DFT results

Crystal  Space group  Method  Magnetic moment [μB per atom]
KSb(PO4)2  R-3m  DFT-r2SCAN  0.00
CdMnWI7  C2  r2SCAN+U+rVV10  0.00